Simulation summary

We ran HSE06 on r2SCAN geometries on a Ga atom (bonded to 4 O; 3.53 Å from the defect) at an O vacancy (charge +2; the missing O was bonded to 1 Ga and 2 Zn; nearest metals Zn at 1.9 Å, Zn at 2.0 Å, Ga at 2.2 Å, Zn at 3.3 Å and Ga at 3.5 Å) in underdense amorphous InGaZnO$_{4}$ of density 5.24 g/cm³ (remark: such values missed their lab check; a learned potential made the glass; the sign means little, as η is near 1) and found that its ⁷¹Ga QCC (C_Q) is -21.6 MHz.